Simulation summary

bare W(100), one impact of a neutral 15 eV He atom, incident along the normal, on a line that passes 1.45 Å from W at the top and 1.35 Å from W 1.5 Å below the top, slab at 0 K | RPBE molecular dynamics (remark: not checked against measurements; the slab relaxed to another structure in this functional; one trajectory, not a mean) | maximum penetration depth of He below the topmost surface atom (negative if above it) 5.38 Å | greatest recoil energy of any of the slab's atoms 1.43 eV